compound & symmetry & case & theory & result \\
\hline
MoSe2 & - & ultrathin sheet, in-plane strain: -1.5%, biaxial & HSE06 & electron affinity 3.59 eV \\
Hf4AgZnAl6 & C2/m & +4.5% shear strain between [010] and [100] & LAK & density of states within about 0.4 eV of the Fermi level 0.495 states/eV per atom \\
ordered Hf0.5Zr0.5O2 & #115 & - & MACE-MPA-0 (machine-learned potential) & volume 11.5 Å³ per atom \\
ordered Hf0.5Zr0.5N & #187 & - & PBE & density of states within about 0.2 eV of the Fermi level 0.258 states/eV per atom \\